[PBEsol] tetragonal Mg3 Ru1 Sc2 [P4/mmm]: resistivity times mean free path, ρλ (in the basal plane) = 15.06 10⁻¹⁶ Ω m², resistivity times mean free path, ρλ (along c) = 12.46 10⁻¹⁶ Ω m², Poisson's ratio (Hill average) = 0.260, longitudinal speed of sound in a polycrystal = 5.376 km/s, transverse speed of sound in a polycrystal = 3.063 km/s, elastic Debye temperature = 369.9 K
[DD-r2SCANH] monoclinic Cs1 F4 K2 Tl1 [Cm]: theoretical band gap = 7.04 eV
[PBEsol] monoclinic Mg2 O8 Os1 Ru1 [P2] (remark: doubtful): transverse speed of sound in a polycrystal = 3.328 km/s, elastic Debye temperature = 501.0 K
[r2SCAN] rhombohedral Br6 Cs1 I1 [R-3m] (remark: doubtful: two programs disagree under PBEsol): static permittivity = 10.7